Simulation summary

orthorhombic CeRhCoSnSi [Imm2, no. 44] by SevenNet-0 (machine-learned potential) -> polycrystalline shear modulus in the Voigt-Reuss-Hill approximation 24.75 GPa, polycrystalline Young's modulus (Hill) 68.16 GPa, νH 0.377, polycrystalline longitudinal sound velocity 3.971 km/s, vt (polycrystal) 1.765 km/s, Debye temperature (elastic) 223.2 K
hexagonal Nb₄Zn₃ [P6/mmm, no. 191], fixed Nb₄Al₃ cell by GGA-PBEsol -> polycrystalline shear modulus in the Voigt-Reuss-Hill approximation 90.94 GPa, polycrystalline Young's modulus (Hill) 224.3 GPa, C11 263.7 GPa, C12 64.92 GPa, C13 80.26 GPa, C33 286.4 GPa